Task: estimate the DFT (PBEsol) result for B interstitial at the 60° 1/2⟨110⟩ dislocation in Pt in Fm-3m (1/2⟨110⟩(111) slip system, dislocation line along ⟨110⟩, one defect every 8.3 Å along the dislocation).
Answer: bulk value of the shortest B bond length 2.07 Å and q_Löwdin(B), bulk -0.81 e

Q: What does r2SCAN meta-GGA give for interstitial B at the core of the basal 90° Shockley partial dislocation with C core atoms in SiC in P63mc (4H polytype, Burgers vector 1/3⟨1-100⟩, line along ⟨11-20⟩, glide plane (0001), core structure: glide set, with the single-period reconstruction, one defect per 12.3 Å of line)?
A: The B nearest-neighbour distance at the dislocation core (q = -1) is 1.48 Å, the q_Löwdin(B) at the dislocation core, defect charge q = -1 is 0.16 e, the distance of the lowest-energy site from the dislocation core centre, charge state -1 is 0.3 Å and the excess Voronoi volume, in the undecorated dislocation core, of the lowest-energy site for defect charge -1 is -3.5 %.

Task: estimate the r2SCAN meta-GGA result for B on Ga's site at the Ga core of the 30° Shockley partial in GaSb in F-43m (Burgers vector 1/6⟨112⟩, line along ⟨110⟩, glide plane (111), core structure: glide set, with its core atoms paired along the line, one defect per 17.3 Å of line).
Answer: B nearest-neighbour distance at the dislocation core (q = 0) 2.31 Å, q_Löwdin(B) at the dislocation core, defect charge q = 0 -0.64 e, distance of the lowest-energy site from the dislocation core centre, charge state 0 4.2 Å and excess Voronoi volume, in the undecorated dislocation core, of the lowest-energy site for defect charge 0 -4.9 %